Calculated properties

Sn3Se3S2O, isolated sheet | r2SCAN+D3(BJ) | VBM depth below vacuum: 6.47 eV
TeSeO6 in No. 5, isolated sheet, 2-layer | PBE+D3(BJ) | VBM depth below vacuum: 9.10 eV
ordered Sc0.75Al0.25N in No. 166, (11-20)-oriented surface, slab thickness = 6.3 Å | DFT (PBE) | VBM depth below vacuum: 3.71 eV
Ti2CO2 in I-4m2, (100) surface, 9.8 Å film | HSE06 hybrid DFT | VBM depth below vacuum: 4.68 eV